At the r2SCAN level, orthorhombic NbReSi (No. 46) shows a Nb 4d PDOS at EF (states/eV/Nb atom) of 0.59, a Re 5d PDOS at EF (states/eV/Re atom) of 0.54 and a Si 3p PDOS at EF (states/eV/Si atom) of 0.073.